Crystal; Symmetry; Case; Theory; N(E) within ~0.2 eV of E_F [states/eV per atom]
AlRh2Nb; P4/mmm; (110) slab, 6.1 Å film; PBEsol; 0.664
Mo2Ti; P-3m1; (0001) slab, 8.3 Å film; HSE06; 0.770
Zn2Mg3Sr4; C2/m; -; HSE06; 0.666
Pd4PtMg; Cmmm; (100) slab, 5.9 Å film; r2SCAN+SOC; 1.097
Pt2BaSb2; C2/m; (110) slab, 9.5 Å film; PBEsol; 0.527
AuO; C2/c; -; LDA; 0.242
Pt3S2Se2Te2; Cm; (010) slab, 5.8 Å film; HSE06; 0.221
NbTaC2; P4/nmm; (100) slab, 7.9 Å film; HSE06; 0.272
Ti2Se; C2/m; (001) surface, 9.1 Å film; r²SCAN; 0.829
BaNiGe; -; (001) film, about 8 Å thick (on the ordered crystal's own axes); WC; 0.808
Zn3Zr2; Fdd2; -; HSE12s; 0.744
TiNb3Ga2; -; (010) film, about 13 Å thick (on the ordered crystal's own axes), with In for the outermost Ga; r²SCAN; 0.876